Simulation summary

Calculations on Pt$_2$Au$_3$ (#166) with EAM (force field) yield a volume of 17.4 Å³/atom.